Simulation summary

[r2SCAN+rVV10] (0001) surface of β-Si3N4 terminated by F (6.0 nm⁻²) and NH (6.0 nm⁻²), etch step (*N)SiF3 + HF(g) + H2O(g) → *NH + H2O(g) + SiF4(g) (HF breaking the last Si-N back bond, with H2O as the proton's relay; once the site has reacted with 2 HF), periodic slab with a lateral area of 1.50 nm²: new N-H bond length in the product = 1.01 Å
[HSE] monoclinic HfO2 in P21/c, Lu on Hf's site next to Lu on Hf's site, charge -1, spin 1/2, about C1 symmetry, nucleus: Lu with 7 O at 2.15 to 2.32 Å, part of the defect, 2.3 Å from the atom with the most spin (remark: this charge is never the stable one; the isotropic part lacks core polarization): principal hyperfine value of Lu-175, smallest in magnitude = -27.6 MHz, principal ¹⁷⁵Lu hyperfine value (middle in size) = -29.0 MHz, principal ¹⁷⁵Lu hyperfine value (largest in size) = -30.7 MHz
[r2SCAN on HSE06 geometries] m-zirconium oxide, Ga_Zr-F_O associate, charge +1, spin 1/2, on the O site with 3 Zr at a mean 2.09 Å, about C1 symmetry, nucleus: O with 3 Zr at 2.04 to 2.19 Å, 2.8 Å from the atom with the most spin (remark: a lower, rearranged state exists; in a test radical the isotropic part was over 25% off the all-electron value): ¹⁷O isotropic hyperfine coupling constant = -8.48 MHz, anisotropic part b of the ¹⁷O hyperfine interaction (A∥ = a_iso + 2b) = -7.53 MHz
[ωB97M-V//ωB97X-D3(BJ)] initial complex formed between MoO(NH2)2Cl2 and NH3 in the gas phase before protolytic cleavage to MoO(NH2)3Cl and HCl, singlet state (remark: not checked against measurements): H(298 K) − ΣH(free reactants, 298 K) = -64.1 kJ mol⁻¹
[rev-vdW-DF2 on r2SCAN+rVV10 geometries] one HF molecule on free-standing monolayer 1H-MoS2 with a vacancy of one Mo and three of its S neighbours (cut from the upper face) (remark: r2SCAN+rVV10 missed its lab check on the few such cases measured; the defect has reconstructed, with an atom moved to another site; one such state, which may not be the lowest): reaction energy for dissociative chemisorption from the gas phase = -0.41 eV
[HSE06 on r2SCAN geometries] amorphous In-Ga-Zn-O (In:Ga:Zn = 2:3:1), Ga atom (with a share of the trapped electrons; neighbours O at 1.87, 1.89 and 1.90 Å; nearest metal Ga at 2.60 Å; 1.55 Å from the defect) at an O vacancy with one H 2.1 Å away (charge -1; as H on metal; the missing O was bonded to 1 In and 2 Ga; the metals nearest to the vacant site are Ga at 1.6 Å, Ga at 1.6 Å, In at 2.3 Å, Ga at 3.5 Å and Ga at 3.8 Å) (remark: such values missed their lab check; a learned potential made the glass; metals trap two of the electrons, and in HSE06 such forms are almost never as stable as charge +1): quadrupole interaction constant C_Q of the ⁷¹Ga nucleus = -7.9 MHz, electric-field-gradient (EFG) asymmetry η = 0.58
[HSE06 on r2SCAN+rVV10 geometries] polar orthorhombic (Pca21) HfO2 with Eu on 12.5% of the cation sites and compensating vacancies on 3.12% of the O sites, zero pressure, single Hf28Eu4O62 SQS realization, uniform (no nucleation or domain walls) switching via Pbcm with through-plane O displacement past the cations (remark: not checked against measurements): polarization reversal barrier = 201.0 meV per formula unit
[transition-state theory on ωB97M-V//r2SCAN+rVV10] hydroxylated α-cristobalite SiO2(101) with 4.9 single silanols per nm², reaction O-Sb(OEt)2* + H2O → O-Sb(OH)(OEt)* + EtOH (co-reactant's ligand exchange; following O-H* + Sb(OEt)3 → O-Sb(OEt)2* + EtOH; the grafted Sb is bonded to one O of the surface), 1.63 nm² slab cell (remark: r2SCAN+rVV10 missed its lab check on barriers; the products lie above the transition state): log10 r (r in s⁻¹ per free site), from the gas phase at 1 Torr and 100 °C = -2.0, log10 r (r in s⁻¹ per free site), from the gas phase at 1 Torr and 200 °C = -1.2, log10 r (r in s⁻¹ per free site), from the gas phase at 1 Torr and 300 °C = -0.7, log10 r (r in s⁻¹ per free site), from the gas phase at 1 Torr and 400 °C = -0.3, common logarithm of the rate constant in s⁻¹ for the adsorbed reactant to cross the barrier at 100 °C = 0.3, common logarithm of the rate constant in s⁻¹ for the adsorbed reactant to cross the barrier at 200 °C = 2.9
[HISS] Zn on Al's site near the interface of amorphous Al2O3 on amorphous InGa3Zn2O8, 5.2 Å into the amorphous Al2O3 from interface 1, at a site bonded to 6 O (remark: one site in one model; the same calculation in HSE06 missed its lab check): E(0/-1) − EV, with EV of amorphous InGa3Zn2O8 = 1.90 eV
[rev-vdW-DF2] surface reaction N2H4(ads) + F(ads) → NH2NH(ads) + HF(ads) on Ir(100): TS N···H distance (bond cleavage) = 2.37 Å, hydrogen-fluorine distance in the activated complex (bond being formed) = 0.95 Å, imaginary frequency of the transition state (magnitude, rigid slab) = 326 cm⁻¹, net Bader charge of the adsorbate at the transition state = -0.12 e, ZPE correction to Ea,fwd = -0.11 eV
[r²SCAN] Ta2AlC in P63/mmc, Be on Al's site: μ(Be) = 0 μ_B, trace of the relaxation volume tensor = -3.4 Å³, d_min(Be-Ta) = 2.81 Å, d_min(Be-Al) = 3.02 Å
[HSE] hafnon (hafnium orthosilicate), Si_Hf-Al_Si associate, ground-state configuration in each charge state (remark: not checked against measurements): defect relaxation volume in charge state -2 at EF = E_VBM = 8.9 Å³, relaxation volume at charge -2, Fermi level at the bottom of the conduction band = 1.0 Å³
[r²SCAN] tantalum diboride (TaB2) in No. 191, Na_Ta: Na Bader charge = 0.79 e, μ(Na) = 0 μ_B, trace of the relaxation volume tensor = 0.5 Å³, d_min(Na-B) = 2.43 Å, d_min(Na-Ta) = 3.09 Å
[TASK on r2SCAN geometries] AlAs (F-43m) with O on 6.25% of the As sites (1.4×10²¹ cm⁻³), periodic array of neutral dopants, at the undoped r2SCAN lattice, site symmetry 3m, no spin-orbit coupling (remark: not checked against measurements; other states lie between the host-like edges): theoretical ΔEg on doping (host-like band edges) = 0.137 eV
[B3LYP-D4/C-PCM] third transition state in the aqueous cleavage of the Si-O bond of Si(C6H5)(OH)2-OSiH3 (a cluster model of a low-k film or a silane's monolayer) by H3PO4, 3 further explicit waters, etchant at 1 mol/L, associative path; at this point: Si-O breaks: interatomic distance r(Si-O) for the bond to the departing group = 2.293 Å, unsigned wavenumber of the imaginary mode = 78 cm⁻¹
[HSE] missing O atom with 2 F atoms added, near the boundary of amorphous HfO2 on amorphous In3GaZn2O8, distance from interface 1 into the amorphous In3GaZn2O8: 6.4 Å (remark: one site in one model; a lower structure may be missing; not checked against measurements): dissociation energy into 2 separate interstitial F atoms 5.4 Å into amorphous In3GaZn2O8 (positive if bound), Fermi level at the valence band maximum of amorphous In3GaZn2O8 = 1.64 eV, dissociation energy into 2 separate interstitial F atoms 5.4 Å into amorphous In3GaZn2O8 (positive if bound), Fermi level at midgap in amorphous In3GaZn2O8 = 1.64 eV
[RPBE//rev-vdW-DF2] C2/CoAl(110) adsorption system (Al/Co-terminated, 14.3 Al/nm² preadsorbed), simulation cell of 0.91 nm² in the surface plane (remark: the same calculation in rev-vdW-DF2 missed its lab check on clean surfaces; an adsorbed state may be short-lived; the program warned about an electronic state): adsorption energy difference from the bare surface (positive if weaker) = 0.25 eV
[DD-r2SCAN] gallium(III) arsenide (GaAs), Si_Ga-Si_As associate, ground-state configuration in each charge state: V_rel (q = 0) = -4.7 Å³, strain derivative of the formation energy in charge state 0 under tensile biaxial strain in the (001) plane = 25 meV/%, strain derivative of the defect formation energy for uniaxial stress along [110] (tensile strain positive), charge state 0, minimum over defect orientations = 11 meV/%, strain derivative of the defect formation energy for uniaxial stress along [110] (tensile strain positive), charge state 0, maximum over defect orientations = 13 meV/%
[LAK on r2SCAN geometries] amorphous indium-gallium oxide (2:1 In:Ga), O atom (bonded to 2 In and 1 Ga at 1.90 to 2.30 Å), quenched structure 7, no defects (remark: such values missed their lab check; a learned potential made the glass; the sign means little, as η is near 1): ¹⁷O quadrupolar coupling constant C_Q = -3.26 MHz
[HSE06 + transition-state theory with a kT/h prefactor] an O vacancy near the interface of amorphous Y2O3 on amorphous SiO2, 0.7 Å into the amorphous Y2O3 from interface 1, total charge 0, reaction: the O vacancy + H2 → 2 H on its cations (remark: one path at one site in one model; the H2 is bound to the site; not checked against measurements): log10 kr (s⁻¹, ZPE-corrected, T = 125 °C) = -3.6, log10 kr (s⁻¹, ZPE-corrected, T = 400 °C) = 3.4
[r2SCAN+rVV10] unsupported (110) slab of rutile TiO2 (space group P42/mnm) containing 6 cation layers, 2×1 cell with bare faces: 2 Dy substituted for Ti, 1 V_O, 38 Å² cell, dopant layer = 2nd cation layer from the surface (remark: not checked against measurements): layer-resolved mean bond-vector change on doping, cation layer 1 from the dopant side = 0.19 Å, layer-resolved mean bond-vector change on doping, cation layer 2 from the dopant side = 1.07 Å, layer-resolved mean bond-vector change on doping, cation layer 3 from the dopant side = 0.21 Å, layer-resolved mean bond-vector change on doping, cation layer 4 from the dopant side = 0.07 Å, layer-resolved mean bond-vector change on doping, cation layer 5 from the dopant side = 0.02 Å, layer-resolved mean bond-vector change on doping, cation layer 6 from the dopant side = 0.01 Å
[HSE] Si vacancy near the interface of nitrided SiO2 on Si(110), 2.7 Å into Si from interface 1, 4-fold Si-coordinated site (remark: one site in one model; shallow levels aren't counted; a nearby site is lower; a lower state of another sort isn't counted; the defect moves or rebonds away from this site; includes a wider rearrangement of the stack; its rebonding leaves an atom further out short of a bond): equilibrium charge state at EF = E_VBM of Si = 1 e, stable charge state at the Si CBM = 0.00 e
[r2SCAN on HSE06 geometries] sinoite (disilicon dinitride oxide), N_O-B_Si associate, charge 0, spin 1, about C1 symmetry, nucleus: N with 1 B at 1.56 Å and 2 Si at 1.72 Å, 2.47 Å from the atom with the most spin: quadrupolar coupling constant CQ for nitrogen-14 = -1.95 MHz, spin-up minus spin-down electron count in the atom's Voronoi cell = 0.101 electrons
[PBE0-D3(BJ)/SMD//B3LYP-D4 with no outer waters] [Ga(H2O)6]3+ + C5H10NO2S- = [Ga(C5H10NO2S)(H2O)4]2+ + 2 H2O (aqueous), ligand, in any protonation state: L-methioninate (remark: the same calculation in ωB97M-V/SMD missed its lab check; the method's mean absolute error on like measurements is 10.0 log units): common logarithm of the equilibrium binding constant at 25 °C = 23.8